Simulation summary

V2MoIn [Fm-3m, #225] by r²SCAN -> bulk modulus 151 GPa
tellurium(IV) fluoride (TeF4) [P2_12_12_1, #19] by r²SCAN+rVV10 -> bulk modulus 20 GPa
SrRu2O6 [P-31m, #162] by r²SCAN -> bulk modulus 104 GPa
BaTiIrO6 [P312, #149] by r²SCAN -> bulk modulus 98 GPa